DFT results

- zinc oxide (ZnO), Li substitutional on Zn complexed with a Zn vacancy, charge -2, spin 1/2, about C1 symmetry, nucleus: Zn with 4 O at 1.93 to 1.98 Å, 1.97 Å from the atom with the most spin: HSE quadrupole coupling constant of ⁶⁷Zn 9.88 MHz, EFG asymmetry parameter η 0.35, atomic spin population (Voronoi partitioning) 0.007 electrons, s contribution to the site's PAW-sphere spin magnetisation -0.005 electrons, p-orbital spin population in the atom's PAW sphere -0.007 electrons, N_d↑ − N_d↓ in the atom's PAW sphere 0.018 electrons